DFT results

According to HSE12s, Zn₅AuPd₄ in #123 has a density of states within about 0.2 eV of the Fermi level of 0.213 states/eV per atom. According to DFT-PBEsol, the (10-10) surface of Ni2Si in P-62m (22.1 Å film) has a density of states within about 0.2 eV of the Fermi level of 0.456 states/eV per atom. At the DFT (LDA) level, the PdNbTi₂(1 1 0) surface in #123 (11.2 Å thick layer) shows a density of states within about 0.2 eV of the Fermi level of 1.350 states/eV per atom. At the DFT (r2SCAN) level, NbHf₂VC₄ in #12 shows a density of states within about 0.2 eV of the Fermi level of 0.378 states/eV per atom. According to r2SCAN+SOC, the WV₃(1 1 0) surface in #225 (6.4 Å thick layer) has a density of states within about 0.2 eV of the Fermi level of 1.349 states/eV per atom. At the HSE12s level, the (110) surface of TiIrPdCu in F-43m (4.3 Å film) shows a density of states within about 0.2 eV of the Fermi level of 0.426 states/eV per atom. According to DFT-PBEsol, Zn₄Cu₂Mg in #166 has a density of states within about 0.2 eV of the Fermi level of 0.191 states/eV per atom, a shear modulus (Hill average) of 25.35 GPa, a Young's modulus (Hill average) of 68.96 GPa, an elastic constant C11 of 192.6 GPa, an elastic constant C12 of 72.46 GPa and an elastic constant C13 of 37.92 GPa. At the r2SCAN+SOC level, a (001) surface slab of ScAs (ca. 14 Å thick, outermost scandium exchanged for titanium) shows a density of states within about 0.2 eV of the Fermi level of 0.604 states/eV per atom.